r2SCAN+D4 gives Zr2CI2 (P3m1) a ΔH_f of -1.04 eV per atom.